Calculated properties

| formula | symmetry | case | experimental value | theory | bulk modulus [GPa] |
|---|---|---|---|---|---|
| Pb2CdSnTe4 | Imma | Imma order with 62% unlike pairs | - | PET-OMat-S (machine-learned potential) | 40 |
| BaPbGe₂O₆ | Fm3̄m, #225 | - | - | DFT-r2SCAN | 179 |
| HgS | I-4m2 | - | HgS (α (cinnabar), P3121): bulk modulus 19.4 GPa (298 K) | DFT-PBEsol | 60 |
| Ta4IrCu3 | Pmmm | - | - | DFT-PBEsol | 219 |
| SrNi2GaAl | I-4m2 | - | - | DFT-PBEsol | 86 |
| CrPt4Ag3 | I4/mmm | - | - | MACE-MPA-0 (machine-learned potential) | 149 |
| CrPt₄AuP | P4/mmm, #123 | - | - | PET-OMat-S (machine-learned potential) | 173 |
| Y6As2P3Te | C2/m | on the lattice of La6As2P3Te | - | DFT-r2SCAN | 34 |